* F-covered Si(001)-2×1, reaction H2(g) + F* → H* + HF(g) (exchange with a surface group; the two bonds swap partners) at a surface Si atom, 2.36 nm² cell: RPBE//r²SCAN+rVV10 (remark: not checked against measurements) binding energy before reaction (negative if bound) 0.06 eV, overall reaction energy, from separated reactants to separated products 0.75 eV, reaction energy to the adsorbed product state, referenced to the separated reactants, before desorption 0.74 eV, energy needed to release the adsorbed product into the gas phase 0.01 eV
* amorphous SiO2 with 4.1 F per nm², etch step (*O)2SiF2 + F(g) → (*O)SiF3 + *O• (F• breaking the Si-O back bond, from the Si side), at a site where one Si atom starts bonded to F at 1.56, F at 1.58, O at 1.60, O at 1.61 Å, 1.45 nm² cell: HSE06-D3(BJ)//r²SCAN+rVV10 with a CCSD(T) cluster correction (remark: not checked against measurements; one patch of a glass that a learned potential made; one site of one small amorphous model; the surface is metastable, as it has a lower form) initial-state adsorption energy E_ads (negative values indicate binding) 0.01 eV, energy of reaction, separated reactants to product -0.61 eV